SnCSi6 (space group Cm); r2SCAN meta-GGA; mean interatomic distance between tin and its 4 nearest neighbouring atoms: 2.505 Å; mean interatomic distance between carbon and its 4 nearest neighbouring atoms: 2.043 Å
SnAl2Si3O11 (space group P1); rVV10; mean interatomic distance between tin and its 4 nearest neighbouring atoms: 1.964 Å